Computed values

| Crystal | Space group | Functional | Surface energy γ [J m-2] |
|---|---|---|---|
| BeGeN2(120) surface | Pna21 | r²SCAN | 2.1 |
| Sr2Fe4GeP3(001) surface | P4mm | r²SCAN | 0.8 |
| Pt2SnSb3(001) surface | Pm | r²SCAN | 1.0 |
| Ba3ZnO4(11-20) surface | R-3c | r²SCAN | 0.8 |